Calculated properties

MACE-MPA-0 (machine-learned potential) run on rhombohedral Sc₄Co₂Cu in R-3m, (0001) surface, 21.1 Å thick film finished: γ_surf = 1.1 J/m²
DFT-r2SCAN run on TaCrAlC in P63mc, (10-10) surface, 12.9 Å film (remark: doubtful: the reference from which the result counts may be unsound) finished: γ_surf = 2.5 J/m²
DFT-HSE06 run on ScPtNiGa in P-6m2, (11-20) surface, 6.2 Å film (remark: doubtful: it includes the strain energy of another functional's geometry) finished: γ_surf = 1.6 J/m²
BLYP run on YPd2Si in P63/mmc, (11-20) surface, 10.6 Å film (remark: doubtful: it includes the strain energy of another functional's geometry) finished: γ_surf = 1.0 J/m²
BEEF-vdW run on trigonal AuCu₂InSn₄ in P-3m1, (11-20) surface, 10.8 Å thick film (remark: doubtful: it includes the strain energy of another functional's geometry) finished: γ_surf = 0.5 J/m²
vdW-DF2 run on tetragonal Tl₂ZnSiTe₄ in I-42m, (100) surface, 8.3 Å thick film (remark: doubtful: it includes the strain energy of another functional's geometry) finished: γ_surf = 0.2 J/m²
DFT-PBEsol run on Z phase (TaCrN), (100) surface, 4.5 Å thick film (remark: doubtful) finished: γ_surf = 3.5 J/m²
DFT-HSE06 run on tetragonal CaRh₂Ge₂ in I4/mmm, (100) surface, 6.2 Å thick film (remark: doubtful: it includes the strain energy of another functional's geometry) finished: γ_surf = 1.5 J/m²